Calculated properties

a mean-field microkinetic model on optB88-vdW//rev-vdW-DF2 (worse than guessing on published processes) run on Rh thermal ALD on Rh(100) with Rh(CH2CHCH2)3 as the precursor and H2 as the co-reactant, doses: 10 Pa for 2 s then 100 Pa for 10 s, with 5 s purges (remark: this model missed its lab check; the precursor already loosens a ligand as it lands; the model has no sink for the precursor's carbon, so any that stays limits growth; no sign that the precursor is stable; saturation is unsure, as dense layers rebuild the surface; near this end, a gap in growth may be false, as a full layer can jam in the model) finished: ALD window upper limit (scan range 50–400 °C) = 75 °C